Calculated properties

WCr, (001) film, about 12 Å thick, with Mo for the outermost W / hybrid DFT (HSE06) / DOS near E$_{F}$ (about ±0.2 eV) 0.543 states/eV per atom
ZrSc$_{3}$ (1 1 0) surface (space group P4/mmm, No. 123), 9.0 Å thin film / r2SCAN+SOC / DOS near E$_{F}$ (about ±0.2 eV) 1.817 states/eV per atom